TASK on r2SCAN geometries predicts that AlAs (F-43m) at a substitutional Be doping level of 3.4×10²⁰ cm⁻³ (Al-site dopant fraction x = 1.56%) (without spin-orbit coupling, periodic arrangement of neutral dopant atoms, undoped bulk r2SCAN cell dimensions) (remark: the same calculation in HSE06 missed its lab check) has an optical m* (undoped host, RBA, same hole density p) of 0.539 mₑ and an unscreened free-carrier plasma energy from rigid emptying of the undoped host's valence bands to the same hole concentration of 0.934 eV. PBEsol ΔSCF on r2SCAN+rVV10 geometries predicts that a Cl atom (bonded to W, and to 2 Rh of the surface; Cl-W 2.59 Å, Cl-surface Rh 2.49 to 2.52 Å) of intact adsorbed WOCl4 on clean Rh(111) surface (at a coverage of 1.01/nm²) (remark: not checked against measurements; partly dissociated, with a bond stretched by over 18%; at best metastable, as a reacted form is lower) has a ΔBE(Cl 2p3/2) vs. Cl bonded to W in WOCl4(g) (adsorbate-free surface work function Φ added) of -1.88 eV. PBEsol on rescaled r2SCAN geometries predicts that a freestanding (001) thin film (t = 1.11 nm) of NiSi (nickel silicide) (Pnma, No. 62) (16 atomic layers thick, terminated on each side by Si 0.59 Å above the next Ni plane before relaxation, ordered top-side F adsorption at 5.9×10¹⁴ atoms/cm², [010] transport at 300 K) (remark: not checked against measurements) has a conductance per unit width in the ballistic limit (Fermi energy shifted by -0.2 eV) of 7.59 G₀/nm, a conductance per unit width in the ballistic limit (Fermi energy shifted by -0.1 eV) of 8.27 G₀/nm, a conductance per unit width in the ballistic limit (Fermi energy shifted by +0.1 eV) of 7.90 G₀/nm and a conductance per unit width in the ballistic limit (Fermi energy shifted by +0.2 eV) of 7.36 G₀/nm. LAK on r2SCAN geometries predicts that an O atom (bonded to 4 Zn; 2.92 Å from the defect) at an O vacancy holding one H (charge -1; as H on metal; the missing O was bonded to 1 In and 3 Zn; nearest metals Zn at 1.9 Å, Zn at 2.0 Å, Zn at 2.1 Å, In at 2.6 Å and Zn at 3.1 Å) in amorphous In-Zn mixed oxide with a molar In-to-Zn ratio of 1:5 (remark: such values missed their lab check; a learned potential made the glass; metals trap two of the electrons, and in HSE06 such forms are almost never as stable as charge +1) has a ¹⁷O C_Q of 0.51 MHz. r2SCAN ΔSCF on r2SCAN+rVV10 geometries predicts that a surface Al atom (bonded to 9 Al, and to Si of the adsorbate; level with the adsorbate-free surface's top heavy atom) beside the adsorbed product of the step SiH2Cl* → SiH2* + Cl* (earlier: SiH2Cl2 dissociates at its bond to Cl) on clean Al(111) surface (at a coverage of 0.91/nm²) (remark: its lab check passed, but had no case like this; the product may have lower forms) has an Al 2p3/2 core-level binding energy (CLBE, Fermi-level reference, aligned to one measured peak) of 72.89 eV, a ΔBE(Al 2p3/2) vs. the substrate peak of 0.24 eV, an Al 2p3/2 CLS in the initial-state approximation, relative to the substrate peak of 0.26 eV and a final-state (screening) contribution to the Al 2p3/2 binding energy shift from the substrate line of -0.02 eV. r2SCAN+rVV10 on rescaled r2SCAN geometries predicts that one I atom captured by the Al monovacancy in TiAlN2 (titanium aluminum nitride) (I41/amd, No. 141) (I next to 6 N and 1 Ti, one Ti atom moved from its own site to a site of Al, including the vacancy's formation, I taken from HI with release of H2, removed Al referred to the pure element) (remark: not checked against measurements) has a heat of solution without zero-point correction of 11.37 eV and a heat of solution with the ZPE correction calculated in r2SCAN of 11.39 eV. LAK with a full core hole on r2SCAN geometries predicts that an O atom (neighbours Zn at 1.94 Å (which has 4 O), In at 2.04 Å (5 O), In at 2.05 Å (5 O); 3.08 Å from the defect) at an O vacancy (charge 0; the missing O was bonded to 2 In and 1 Zn; nearest metals Zn at 1.7 Å, In at 1.9 Å, In at 2.1 Å, In at 3.3 Å and Zn at 3.5 Å) in amorphous phase of In-Ga-Zn-O with 2:1:3 cation stoichiometry (broadening of 1 eV, energy axis shifted so the ZnO peak matches experiment) (remark: not checked against measurements; a learned potential made the glass; it may ionize in a larger cell) has an O K-edge XAS peak cross-section (1st of 2 peaks) of 0.63 Mb and an O K-edge XAS peak cross-section (peak 2 of 2) of 0.88 Mb. r2SCAN on HSE06 geometries predicts that La on Hf's site next to Zr on Hf's site in HfO2 (Pca21) (charge 0, spin 1/2, about C1 symmetry, nucleus: Hf with 7 O at 2.02 to 2.25 Å, 2.1 Å from the atom with the most spin) (remark: a lower, rearranged state exists; the electron may be partly the host's own; the isotropic part lacks core polarization) has an isotropic component of the ¹⁷⁷Hf hyperfine tensor of -21.5 MHz and an axial part (A∥ − A_iso)/2 of the ¹⁷⁷Hf hyperfine tensor of -0.82 MHz.